{"formula": "Ga1 In1 O4 Zn1", "sg": "P2/m", "case": "nearest-neighbor V_{O}–V_{Zn} pair, ordered-cation cell, O site, neighbours 2 Ga + 2 Zn, d_avg = 1.99 Å, M = 0 μB (q = +2), M = 1 μB (q = +1), metastable at q = +2", "xc": "HSE", "remark": "may be a broken-symmetry spin state; one charge is never the lowest (negative U); the carrier changes its orbital on the way; such barriers missed their lab check, and real ones can be far lower", "Eb,n (classical, CC diagram, q = +2 before capture) [eV]": 1.11}
{"formula": "monoclinic HfO₂", "case": "C_{O} center, O site, CN = 4 (Hf), d_avg = 2.20 Å, M = 0 μB (q = 0), 1 μB (q = -1)", "xc": "DD-r²SCAN", "remark": "one charge is never the lowest (negative U); a lower electronic state was found; one vibration describes it poorly; from an extrapolated curve; such barriers missed their lab check, and real ones can be far lower", "Eb,n (classical, CC diagram, q = 0 before capture) [eV]": 0.00, "Marcus-theory energy barrier to electron capture, initial charge 0 [eV]": 0.03}
{"formula": "wurtzite GaN", "sg": "P63mc", "case": "vacancy of N next to interstitial H, net spin 1 μB at charge +1 and 0 μB at charge 0", "xc": "HSE", "remark": "one charge is never the lowest (negative U); from an extrapolated curve; such barriers missed their lab check, and real ones can be far lower", "Eb,n (classical, CC diagram, q = +1 before capture) [eV]": 0.00}
{"formula": "4H-SiC", "case": "Auᵢ center, total spin moment of 1 μB in the +2 charge state and 0 μB in the +1 charge state, with a metastable structure in the +1 charge state", "xc": "DD-r²SCAN", "remark": "from an extrapolated curve; such barriers missed their lab check, and real ones can be far lower", "classical barrier to hole trapping by the defect in charge state +1, from configuration-coordinate curves [eV]": 0.08}
{"formula": "low quartz (SiO₂)", "case": "Feᵢ center, total spin moment of 3 μB in the -1 charge state and 2 μB in the -2 charge state, with a metastable structure in the -1 charge state", "xc": "HISS", "remark": "a real capture probably passes through an excited state; such barriers missed their lab check, and real ones can be far lower", "Eb,n (classical, CC diagram, q = -1 before capture) [eV]": 0.00, "Marcus-theory energy barrier to electron capture, initial charge -1 [eV]": 0.00}
{"formula": "beta-Si₃N₄", "sg": "P6₃/m", "case": "Os_{Si} center, overall spin moment 1 μB when the defect charge is -5, 0 μB when it is -6", "xc": "HSE", "remark": "an unsure charge correction; such barriers missed their lab check, and real ones can be far lower", "Eb,n (classical, CC diagram, q = -5 before capture) [eV]": 0.03, "Marcus-theory energy barrier to electron capture, initial charge -5 [eV]": 0.03}
{"formula": "diamond cubic Si", "case": "nearest-neighbor Sb_{Si}–V_{Si} pair, overall spin moment 0 μB when the defect charge is +1, 1 μB when it is 0", "xc": "r²SCAN", "remark": "the spin is unsure; such barriers missed their lab check, and real ones can be far lower", "classical barrier to hole trapping by the defect in charge state 0, from configuration-coordinate curves [eV]": 0.00, "Marcus activation energy for hole capture by the defect in charge state 0 [eV]": 0.01}
{"formula": "bixbyite In₂O₃", "sg": "Ia-3", "case": "Fe_{In} center, In site, CN = 6 (O), d_avg = 2.18 Å, M = 3 μB (q = +2), 4 μB (q = +1), metastable at q = +1", "xc": "r²SCAN", "remark": "a lower electronic state was found; the host also self-traps holes; such barriers missed their lab check, and real ones can be far lower", "classical barrier to hole trapping by the defect in charge state +1, from configuration-coordinate curves [eV]": 0.06}
{"formula": "zinc-blende Si₀.₅Ge₀.₅", "sg": "F-43m", "case": "Fe_{Si} center, alloy with ordered site occupancy, spin-only moment 4 μ_B at charge state 0, 5 μ_B at charge state -1", "xc": "r²SCAN", "remark": "the spin is unsure; the carrier changes its orbital on the way; depends on the cell's size; from an extrapolated curve; such barriers missed their lab check, and real ones can be far lower", "Eb,n (classical, CC diagram, q = 0 before capture) [eV]": 1.61}
{"formula": "HfZrO4", "sg": "Pc", "case": "Co on Hf's site, net spin 4 μB at charge -1 and 3 μB at charge -2", "xc": "HISS", "remark": "from an extrapolated curve; such barriers missed their lab check, and real ones can be far lower", "Eb,n (classical, CC diagram, q = -1 before capture) [eV]": 2.00}
{"formula": "m-ZrO₂", "case": "Hg_{Zr} center, total spin moment of 0 μB in the 0 charge state and 1 μB in the -1 charge state, with a metastable structure in the 0 charge state", "xc": "HSE", "remark": "a lower electronic state was found; one charge is never the lowest (negative U); such barriers missed their lab check, and real ones can be far lower", "Eb,n (classical, CC diagram, q = 0 before capture) [eV]": 1.93, "Marcus-theory energy barrier to electron capture, initial charge 0 [eV]": 2.49}
{"formula": "2H-AlN", "case": "V_{Al} center, overall spin moment 2 μB when the defect charge is +1, 3 μB when it is 0", "xc": "DD-r²SCAN", "remark": "may be a broken-symmetry spin state; such barriers missed their lab check, and real ones can be far lower", "classical barrier to hole trapping by the defect in charge state 0, from configuration-coordinate curves [eV]": 0.37, "Marcus activation energy for hole capture by the defect in charge state 0 [eV]": 0.52}